r2SCAN, on the structure from r2SCAN+rVV10, of the electrons alone, at long wavelengths run on ScSbTe3 (#160) finished: refractive index in r2SCAN = 4.239, birefringence in r2SCAN = 0.768
DFT (r2SCAN) run on α-Bi2O2(SeO3) finished: electronic permittivity by r2SCAN = 4.73
BSE on r2SCAN run on CdGaON (Pca21) finished: linear dichroism of the N K edge = 1.01 Mb, depth of the N K edge's first peak under the conduction band by the Bethe-Salpeter equation = -1.3 eV
r2SCAN0 run on Sc3AlO6 (#148) finished: computed least direct gap = 7.51 eV, density = 3.95 g/cm³, energy above competing phases = 1 meV/atom